DFT results

DFT-r2SCAN run on monoclinic Ga2O3, O self-interstitial neighboring an O self-interstitial (O_{i}–O_{i}), most stable geometry for each charge state (remark: not checked against measurements) finished: defect relaxation volume in charge state -2 at E_F = E_VBM = 15.3 Å³, relaxation volume in charge state -2 with the Fermi level at the conduction band minimum = 0.8 Å³, rate of change of the formation energy with equibiaxial tensile strain in (001), charge -2, Fermi level at the top of the valence band = -169 meV/%, dE_f/dε (uniaxial stress ∥ [100], tensile ε > 0, q = -2, E_F = E_VBM) = -5 meV/%
a mean-field microkinetic model on optB88-vdW//rev-vdW-DF2 (worse than guessing on published processes) run on thermal ALD of Mo on Mo(110) from MoCl5, then HCOOH, doses: 10 Pa for 2 s then 100 Pa for 10 s, with 5 s purges (remark: this model missed its lab check; no growth of Mo, with solid MoCl2 favoured; that may be false, as this functional puts deposition too far uphill) finished: net growth per cycle (GPC) of Mo at 100 °C = 0.00 atoms/nm², net growth per cycle (GPC) of Mo at 200 °C = 0.00 atoms/nm², net growth per cycle (GPC) of Mo at 300 °C = 0.00 atoms/nm², net growth per cycle (GPC) of Mo at 400 °C = 0.00 atoms/nm²